DFT results

1. Au6InSn (space group Cmmm, #65): optB88-vdW density of states within about 0.2 eV of the Fermi energy 0.364 states/eV per atom
2. Ge2Sn3C3 (space group Pm, #6), uniaxial [100] strain of +1.5%: DFT (r2SCAN) density of states within about 0.2 eV of the Fermi energy 0.048 states/eV per atom, energy difference ΔE with respect to the unstrained lattice 1.665 meV per atom, axial stress under uniaxial loading (tensile positive) 2.023 GPa
3. TaIrNi2 (space group P4/mmm, #123): AM05 density of states within about 0.2 eV of the Fermi energy 0.369 states/eV per atom, average Fermi velocity 2.520 10⁵ m/s
4. Mn3Ni5 (space group Cmmm, #65), uniaxial [010] strain of +2%: SOGGA density of states within about 0.2 eV of the Fermi energy 0.816 states/eV per atom, spin polarization near the Fermi level 16.52 %, largest single-site spin moment (m_max) 3.309 μ_B
5. BeAg2SnSe4 (space group I-42m), +1% biaxial strain in the (001) plane: DFT (LDA) density of states within about 0.2 eV of the Fermi energy 0.127 states/eV per atom
6. Ag5Au2 (space group I4/mmm, #139), under biaxial strain of +1% in the (100) plane: hybrid DFT (HSE06) (remark: doubtful: the k-mesh, or the interpolation on it, may be too coarse) density of states within about 0.2 eV of the Fermi energy 0.193 states/eV per atom
7. PtMoSe4 (space group C2/m): SCAN+rVV10 density of states within about 0.2 eV of the Fermi energy 0.543 states/eV per atom
8. Rh8Cu (space group I4/mmm, #139), at p = 4 GPa: DFT (PBEsol) density of states within about 0.2 eV of the Fermi energy 1.632 states/eV per atom
9. TaMo2S4 (space group C2/m, #12), lattice parameters set to VMo2S4 values: WC density of states within about 0.2 eV of the Fermi energy 0.544 states/eV per atom
10. AgTlO2 (space group R-3m, #166): DFT (PBEsol) density of states within about 0.2 eV of the Fermi energy 0.254 states/eV per atom, average Fermi velocity 2.327 10⁵ m/s, isotropic shear modulus μ (Hill approximation) 19.40 GPa, Young's modulus (Voigt–Reuss–Hill average) 54.74 GPa, elastic stiffness constant C11 122.2 GPa, elastic stiffness constant C12 69.26 GPa
11. ordered BaMg0.75Zn0.25 (space group P4/mmm, #123), under biaxial strain of +1.2% in the (001) plane: DFT (r2SCAN) density of states within about 0.2 eV of the Fermi energy 0.805 states/eV per atom, energy difference ΔE with respect to the unstrained lattice 0.798 meV per atom, half-trace of the in-plane stress tensor (compression negative) 0.258 GPa
12. MoRh2Pt (space group Pmm2, #25), [010] axis strained by +2.25%, remaining dimensions unchanged: DFT (PBEsol) density of states within about 0.2 eV of the Fermi energy 1.086 states/eV per atom, average Fermi velocity 3.520 10⁵ m/s, energy difference ΔE with respect to the unstrained lattice 10.87 meV per atom, axial stress under uniaxial loading (tensile positive) 10.73 GPa
13. Ga2GeN (space group P63/mmc, #194), at p = 12 GPa: LDA (VWN) density of states within about 0.2 eV of the Fermi energy 0.322 states/eV per atom
14. MoCrIr6 (space group P4/mmm, #123), [100] axis strained by -4.5%, remaining dimensions unchanged: DFT (PBEsol) density of states within about 0.2 eV of the Fermi energy 0.637 states/eV per atom, spin polarization near the Fermi level 36.04 %, largest single-site spin moment (m_max) 1.761 μ_B, energy difference ΔE with respect to the unstrained lattice 72.11 meV per atom, axial stress under uniaxial loading (tensile positive) -39.54 GPa
15. Ti2Ni4ZnAl (space group P-3m1, #164): r²SCAN-L density of states within about 0.2 eV of the Fermi energy 0.806 states/eV per atom
16. Cd2SnMg2Se5 (space group I4mm, #107): DFT (r2SCAN) density of states within about 0.2 eV of the Fermi energy 0.087 states/eV per atom
17. Sc2MnAlO6 (space group R3): DFT (r2SCAN) density of states within about 0.2 eV of the Fermi energy 0.406 states/eV per atom, spin polarization near the Fermi level 100 %, largest single-site spin moment (m_max) 3.732 μ_B
18. Ag2CuAlTe4 (space group I-4, #82), lattice parameters set to Ag2CuAlSe4 values: DFT (r2SCAN) density of states within about 0.2 eV of the Fermi energy 0.522 states/eV per atom
19. Rh5Cu3 (space group Cmmm, #65): DFT (LDA) density of states within about 0.2 eV of the Fermi energy 1.362 states/eV per atom
20. MnIrCoSn (space group F-43m), +2% uniaxial strain along [110]: WC density of states within about 0.2 eV of the Fermi energy 0.272 states/eV per atom, average Fermi velocity 5.973 10⁵ m/s, spin polarization near the Fermi level 88.61 %, largest single-site spin moment (m_max) 3.412 μ_B
21. Ca2IrAlO6 (space group C2/m): DFT (r2SCAN) density of states within about 0.2 eV of the Fermi energy 0.312 states/eV per atom, spin polarization near the Fermi level -92.78 %, largest single-site spin moment (m_max) 1.083 μ_B
22. PdPtB (space group P2/m), +1.5% biaxial strain in the (001) plane: DFT (r2SCAN) density of states within about 0.2 eV of the Fermi energy 0.264 states/eV per atom, energy difference ΔE with respect to the unstrained lattice 3.258 meV per atom, half-trace of the in-plane stress tensor (compression negative) 2.443 GPa
23. Co3PdNi4 (space group C2/m), +1% biaxial strain in the (100) plane: DFT (r2SCAN) density of states within about 0.2 eV of the Fermi energy 0.910 states/eV per atom, spin polarization near the Fermi level -71.41 %, largest single-site spin moment (m_max) 1.958 μ_B
24. Ni6InSn2 (space group C2/m, #12): DFT (PBEsol) density of states within about 0.2 eV of the Fermi energy 0.714 states/eV per atom
25. Fe4Pt3Mn (space group Pmmm, #47): r²SCAN+SOC density of states within about 0.2 eV of the Fermi energy 0.576 states/eV per atom, largest single-site spin moment (m_max) 3.677 μ_B, max. abs. orbital moment on a single atom 0.069 μ_B
26. Fe3Co (space group Immm), +1.5% biaxial strain in the (010) plane: DFT (r2SCAN) density of states within about 0.2 eV of the Fermi energy 0.382 states/eV per atom, average Fermi velocity 5.170 10⁵ m/s, spin polarization near the Fermi level -32.54 %, largest single-site spin moment (m_max) 2.886 μ_B, energy difference ΔE with respect to the unstrained lattice 5.392 meV per atom, half-trace of the in-plane stress tensor (compression negative) 5.018 GPa
27. BaMoF6 (space group R-3, #148): DFT (LDA) (remark: doubtful: the average over energy may be far from the value at the Fermi level itself, and can even change the other way) density of states within about 0.2 eV of the Fermi energy 0.974 states/eV per atom
28. TaWSi2C4 (space group P3m1): DFT (r2SCAN) density of states within about 0.2 eV of the Fermi energy 0.284 states/eV per atom
29. CoFe7 (space group Fm-3m, #225): HISS density of states within about 0.2 eV of the Fermi energy 0.510 states/eV per atom, spin polarization near the Fermi level -55.18 %, largest single-site spin moment (m_max) 3.219 μ_B
30. Hf3Te4 (space group R-3m, #166): rev-vdW-DF2 density of states within about 0.2 eV of the Fermi energy 0.886 states/eV per atom
31. strontium digallide (space group P6/mmm, #191), uniaxial [1-100] strain of +1.5%: DFT (r2SCAN) density of states within about 0.2 eV of the Fermi energy 0.391 states/eV per atom, average Fermi velocity 5.925 10⁵ m/s, energy difference ΔE with respect to the unstrained lattice 2.075 meV per atom, axial stress under uniaxial loading (tensile positive) 1.737 GPa
32. RuPdGe2Si2 (space group R-3m, #166), lattice parameters set to RuNiGe2Si2 values: r²SCAN+rVV10 density of states within about 0.2 eV of the Fermi energy 0.339 states/eV per atom